Computed values

1. Ta2O5 (tantalum pentoxide) (space group C2/m): r²SCAN density ρ 7.59 g cm⁻³, energy above the convex hull of competing phases 14 meV per atom, cohesion energy 7.38 eV atom⁻¹; vs observed: Ta2O5 (phase not stated): density 8.2 g/cm³ (printed as specific gravity), cohesive energy 7.16 eV per atom (atomization enthalpy at 298 K, from measured heats, thermochemical cycle)